DFT results

compound  space group  system  theory  remark  result
single In atom on free-standing monolayer 1H-MoSe₂ with a V_MoSe3 vacancy complex (one Mo and three neighbouring Se, cut from the upper face)  -  -  rev-vdW-DF2 on r2SCAN+rVV10 geometries  not checked against measurements; leaving the opening costs more  ΔE‡ for downward passage through the sheet, relative to the landing site on the upper face 0.46 eV; permeation barrier through the sheet from the lower side, relative to the adsorption site where the atom lands 0.41 eV; energy barrier for passing through the monolayer from its lowest-energy site 0.48 eV
freestanding (1̄01)-oriented monoclinic ZrO₂ (P21/c) thin film with a thickness of 8 cation layers  -  before adsorption  r2SCAN+rVV10  this method missed its lab check  relative change in interlayer spacing from the bulk value for cation layers 1 and 2 (layer 1 at the surface, mean of the two faces) -12.4 %; relative change in interlayer spacing from the bulk value for cation layers 2 and 3 (layer 1 at the surface, mean of the two faces) -5.8 %; relative change in interlayer spacing from the bulk value for cation layers 3 and 4 (layer 1 at the surface, mean of the two faces) 1.2 %; relative change in interlayer spacing from the bulk value for cation layers 4 and 5 (layer 1 at the surface, mean of the two faces) -3.6 %
alpha-Al2O3  R-3c  interstitial Ir, net spin 0 μB at charge +1 and 1 μB at charge 0  DFT (r2SCAN)  one charge is never the lowest (negative U); such values missed their lab check  reorganization energy in charge state +1, from the optimized geometry of charge state 0 2.01 eV; HR factor, q = +1, starting at the q = 0 geometry 61; ħω_eff, charge state q = +1, along the +1/0 configuration coordinate 28 meV; reorganization energy in charge state 0, from the optimized geometry of charge state +1 2.04 eV; HR factor, q = 0, starting at the q = +1 geometry 70; ħω_eff, charge state q = 0, along the +1/0 configuration coordinate 25 meV
H out-diffusion at the Si-terminated tetragonal WSi₂(112) surface  -  the most weakly bound atom of an adsorbed layer of 9.7 H atoms/nm² (8 per cell), with the others left on the surface, from its most stable site up to 2.15 Å deep to that on the surface, no tunneling  BEEF-vdW + harmonic transition-state theory on rescaled rev-vdW-DF2 geometries and vibrations  not checked against measurements  log₁₀ k (T = 200 °C, k in s⁻¹) 8.2; log₁₀ k (T = 300 °C, k in s⁻¹) 9.1; log₁₀ k (T = 400 °C, k in s⁻¹) 9.7
gas-phase reaction B(NiPr2)3 → B(NHiPr)(NiPr2)2 + propene  -  -  r2SCAN-D4//PBE0-D3(BJ)  not checked against measurements  H_TS − H_reactants at 298 K, single step 279.5 kJ mol⁻¹
interstitial N at the Σ9 symmetric tilt grain boundary (221)[11̄0] in NiAl (CsCl prototype)  -  1 solute atom per 0.74 nm²  RPBE  not checked against measurements; the cut leaves faces that lie above the crystal's plain ones  change in Griffith work of interfacial separation per solute atom (Rice-Wang, negative if embrittling), solute kept at the site where cleavage finds it -0.18 eV
gas-phase fragmentation [AlH₂(NCO)]⁺ → [AlH₂]⁺ + NCO  -  -  ωB97M-V//ωB97X-D3(BJ)  not checked against measurements  dissociation energy at 0 K 1.82 eV
cassiterite (stannic oxide)  -  point defect C_{O}, q = +4, C relaxed into a vacancy–C_i-like complex, phonon–electron scattering omitted, n_def = 1 × 10^20 cm^-3  HSE06 (partly with r2SCAN force constants) + T-matrix and Boltzmann transport  the same calculation in r2SCAN missed its lab check on dopants that give free carriers; the defect's scattering is probably a little low; rough, as a distortion around the defect is nearly unstable  average phonon-defect scattering rate at 1.5 THz 36 ns⁻¹; average phonon-defect scattering rate at 2 THz 220 ns⁻¹; average phonon-defect scattering rate at 3 THz 230 ns⁻¹; average phonon-defect scattering rate at 4 THz 170 ns⁻¹; average phonon-defect scattering rate at 6 THz 200 ns⁻¹; average phonon-defect scattering rate at 8 THz 190 ns⁻¹